First-principles data

## Rb2TlBiCl6 (Fm-3m)
GGA-PBEsol results
volume: 36 Å³/atom

## NaCl-type HfC, +1% biaxial strain in the (001) plane, other dimensions held
SevenNet-0 (machine-learned potential) results
energy relative to the unstrained cell: 4.933 meV/atom
mean in-plane stress, positive in tension: 6.108 GPa

## CuAuSn (I4/mmm), -4.5% biaxial strain in the (110) plane
GGA-PBE results
strain normal to the (110) plane: 8.141 %

## Zn4SiS6 (Cc)
MACE-MPA-0 (machine-learned potential) results
volume: 20 Å³/atom

## VNbC2 (P-6m2), at 15 GPa
WC results
net moment: 0.1 μB/atom

## Nd2Cr3Co (Cmcm)
GGA-PBE results
lattice constant a: 5.762 Å
lattice constant b: 8.444 Å
lattice constant c: 9.204 Å

## Sn5MgO6 (P4mm), -0.8% biaxial strain in the (001) plane
PET-OMat-S+D3(BJ) (machine-learned potential) results
energy relative to the unstrained cell: 1.116 meV/atom
mean in-plane stress, positive in tension: -1.333 GPa

## Co6AgNi (P-6m2)
r²SCAN results
density of states within about 0.2 eV of the Fermi level: 0.567 states/eV per atom
spin polarisation near the Fermi level: -55.06 %
largest spin moment on one atom: 1.927 μB

## ordered Mg0.2Zn0.8O (P3m1), +0.5% biaxial strain in the (0001) plane
rigid-ion Morse (force field) results
energy relative to the unstrained cell: 0.309 meV/atom
mean in-plane stress, positive in tension: 0.835 GPa

## In3GaAs4 (Amm2)
GGA-PBEsol results
energy of formation: -0.2 eV/atom

## Bi2Te2Se (R-3m), -1.5% biaxial strain in the (0001) plane
PBE+D3(BJ) results
volume: 31 Å³/atom

## Ta2Nb4C3 (Cm)
GGA-PBE results
density of states within about 0.2 eV of the Fermi level: 0.349 states/eV per atom